Simulation summary

[SevenNet-0 (machine-learned potential)] Hf3CN2 [#12]: volume = 12 Å³/atom